{"compound": "MgHg", "space_group": "P6_3/mmc", "method": "r²SCAN", "E_f [eV/atom]": -0.16, "expt.": "MgHg (Pm-3m): formation enthalpy -56.3 kJ/mol (298 K, Knudsen effusion mass spectrometry)"}
{"compound": "CoCrO(PO4)", "space_group": "C2/c", "method": "r2SCAN+U", "volumetric mass density [g/cc]": 4.26, "decomposition energy (negative if stable) [meV atom⁻¹]": -2}
{"compound": "RhVO4", "space_group": "Cmmm", "method": "r²SCAN", "volumetric mass density [g/cc]": 6.01, "decomposition energy (negative if stable) [meV atom⁻¹]": 55, "cohesive energy Ec [eV/atom]": 5.38, "density of states at the Fermi level [per eV per atom]": 0.39}
{"compound": "Ba2Pb(OH)6", "space_group": "R-3", "method": "r2SCAN+rVV10", "E_f [eV/atom]": -1.69}
{"compound": "NaLi2As", "space_group": "Fm-3m", "method": "the RPA on formation and cohesion (on PBEsol's orbitals)", "formation energy in the random phase approximation [eV/atom]": -0.70, "RPA atomization energy per atom [eV/atom]": 2.39}
{"compound": "Mo2O3(PO4)2", "space_group": "P-1", "system": "element: Li", "method": "the filling of voids (a learned potential's choice of filling)", "moles of Li atoms taken up per mole of host formula units": 1}
{"compound": "BeB2C2", "space_group": "Pbcm", "method": "r²SCAN", "volumetric mass density [g/cc]": 2.32, "cohesive energy Ec [eV/atom]": 6.40, "density of states at the Fermi level [per eV per atom]": 0.02}
{"compound": "ScMn2B2", "space_group": "I4/mmm", "system": "non-spin-polarized", "method": "r²SCAN", "volumetric mass density [g/cc]": 5.70, "cohesive energy Ec [eV/atom]": 4.91, "density of states at the Fermi level [per eV per atom]": 1.106}